Q: What does r2SCAN ΔSCF give for an In atom (with a share of the trapped electrons; neighbours O at 2.11, 2.21, 2.23 and 2.24 Å; nearest metal In at 2.81 Å; 2.28 Å from the defect) at an O vacancy holding one H (charge -1; as H on metal; the missing O was bonded to 4 In; nearest metals In at 2.0 Å, In at 2.3 Å, In at 2.3 Å, In at 2.3 Å and In at 3.6 Å) in amorphous InGaO_x (In/Ga = 3/1) (remark: not checked against measurements; a learned potential made the glass; it may ionize in a larger cell; metals trap two of the electrons, and in HSE06 such forms are almost never as stable as charge +1; without the cell's charged background, about 0.2 eV higher per unit of positive charge)?
A: The core-level In 3d binding-energy shift (relative to its element's mean in the defect-free film) is -0.57 eV.